{"formula": "the reaction BH2OC(CH3)(CHC(CH3)(O))* → BHOC(CH3)(CHC(CH3)(O))* + H* on Mo(111)", "xc": "harmonic transition-state theory on rev-vdW-DF2", "remark": "this method missed its lab check on barriers", "base-10 logarithm of the forward reaction rate constant in s⁻¹ at 200 °C": 13.0, "base-10 logarithm of the forward reaction rate constant in s⁻¹ at 300 °C": 13.1, "base-10 logarithm of the forward reaction rate constant in s⁻¹ at 400 °C": 13.1, "log10(k_rev/s⁻¹) at 300 °C, per site at unit coverages": 8.6, "log10 of the fraction of gas-phase collisions with the surface that lead to reaction at 300 °C": 0.0}
{"formula": "RuCl2(CO)2(a) → RuCl2(CO)(a) + CO(a) on chlorine-precovered ruthenium (0001) at 5.9 Cl nm⁻²", "case": "1.02 nm² cell", "xc": "harmonic transition-state theory on optB88-vdW//rev-vdW-DF2", "remark": "the same calculation in rev-vdW-DF2 missed its lab check on clean surfaces' barriers; the barrier may be too high, as the path starts above the reactants' lowest state; the saddle has no imaginary mode on a rigid slab; the barrier may be too low, as DFT didn't follow the whole path; an earlier saddle may be higher", "base-10 logarithm of the forward reaction rate constant in s⁻¹ at 200 °C": -0.1, "base-10 logarithm of the forward reaction rate constant in s⁻¹ at 300 °C": 2.1, "base-10 logarithm of the forward reaction rate constant in s⁻¹ at 400 °C": 3.6}
{"formula": "H-transfer step from adsorbed CH2CHCCHCHCHC to the Rh(111) surface, CH2CHCCHCHCHC* → CHCHCCHCHCHC* + H*", "xc": "harmonic transition-state theory on RPBE//rev-vdW-DF2", "base-10 logarithm of the forward reaction rate constant in s⁻¹ at 200 °C": 8.3, "base-10 logarithm of the forward reaction rate constant in s⁻¹ at 300 °C": 9.1, "base-10 logarithm of the forward reaction rate constant in s⁻¹ at 400 °C": 9.7, "log10(k_rev/s⁻¹) at 300 °C, per site at unit coverages": 8.0}
{"formula": "cyclo[CH(O)CHCH2CH2CHCH]* → chd* + O* on Ir(211)", "case": "chd: 1,3-cyclohexadiene", "xc": "harmonic transition-state theory on r²SCAN+rVV10//rev-vdW-DF2", "remark": "the same calculation in rev-vdW-DF2 missed its lab check on barriers", "base-10 logarithm of the forward reaction rate constant in s⁻¹ at 200 °C": 3.6, "base-10 logarithm of the forward reaction rate constant in s⁻¹ at 300 °C": 5.3, "base-10 logarithm of the forward reaction rate constant in s⁻¹ at 400 °C": 6.4, "log10(k_rev/s⁻¹) at 300 °C, per site at unit coverages": -10.2}
{"formula": "dissociation of CH2NH2* into CHNH2* and H* on Si-terminated hexagonal MoSi2(10-11)", "xc": "harmonic transition-state theory on optB88-vdW//rev-vdW-DF2", "remark": "the same calculation in rev-vdW-DF2 missed its lab check on barriers; the surface itself rearranges", "base-10 logarithm of the forward reaction rate constant in s⁻¹ at 200 °C": 5.0, "base-10 logarithm of the forward reaction rate constant in s⁻¹ at 300 °C": 6.4, "base-10 logarithm of the forward reaction rate constant in s⁻¹ at 400 °C": 7.3}